Within r2SCAN+D4+SOC, K2AuBr2Cl2 [Cmmm] (-1.5% biaxial strain in the (001) plane) is found to have a density of states within about 0.2 eV of the Fermi level of 0.428 states/eV per atom, an energy relative to the unstrained cell of 1.625 meV/atom and a mean in-plane stress, positive in tension of -0.604 GPa.

Within DFT (LDA), Ti2Ni2GeSi [R3m] is found to have a volume of 13.9 Å³/atom.

Ca2NiAuN [P4/mmm] was studied in BLYP, where its energy of formation equals -0.92 eV/atom.

Within DFT (r2SCAN), cubic MnCoTe [F-43m] (uniaxial strain ε = +1.5% along [111]) is found to have a lattice constant a of 5.858 Å, a density of 7.981 g/cm³, a mean distance to the nearest neighbour of 2.529 Å, a shortest distance from Mn to its first shell of neighbours of 2.529 Å, a longest distance from Mn to its first shell of neighbours of 2.560 Å and a mean transverse strain of -0.437 %.

Within DFT (r2SCAN), Rb2NaIrCl6 [I4/m] is found to have a shear modulus (Hill average) of 8.97 GPa, a Young's modulus (Hill average) of 24.15 GPa, an elastic constant C11 of 41.74 GPa, an elastic constant C12 of 18.86 GPa and an elastic constant C13 of 18.09 GPa.

Within hybrid DFT (HSE06), KNa2Au3SbAs [R3m] is found to have a lowest optical phonon at the zone centre (negative if imaginary) of 33.97 cm⁻¹.

Within M06-2X, rhombohedral ordered Mg0.25Cd0.5Zn0.25Se [R3m] is found to have a calculated smallest direct gap of 4.382 eV.

Within hybrid DFT (HSE06), tetragonal Au2CuAl [P4/mmm] is found to have a density of states within about 0.2 eV of the Fermi level of 0.204 states/eV per atom and a mean Fermi velocity of 13.79 10⁵ m/s.

YLiAu4 [R3m] was studied in SCAN, where its density of states within about 0.2 eV of the Fermi level equals 0.483 states/eV per atom.

Within DFT-PBEsol, orthorhombic PtIr [Pmmn] is found to have a transverse speed of sound in a polycrystal of 2.624 km/s and an elastic Debye temperature of 357.6 K.

Within MACE-MPA-0 (machine-learned potential), rhombohedral CoSnF6 [R-3] (remark: without LO-TO splitting) is found to have a top optical phonon of 585 cm-1.

Within vdW-DF-cx, monoclinic ordered SbSeI0.5Cl0.5 [C2/m] is found to have a hole mass (harmonic mean over directions) of 0.841 m_e.

rhombohedral C5N4 [R3c] (2 GPa) was studied in HSE06+D3, where its change in volume equals -14.10 %.

trigonal ordered MoSSe0.5Te0.5 [P3m1] was studied in rVV10 (remark: without LO-TO splitting), where its top optical phonon equals 361 cm-1.

cubic WSe3 [Im-3] (-2% (001) biaxial strain) was studied in DFT (r2SCAN) (remark: without LO-TO splitting), where its top optical phonon equals 287 cm-1.

cubic Ba4O3 [P-43m] was studied in DFT (LDA), where its volume equals 29.6 Å³/atom.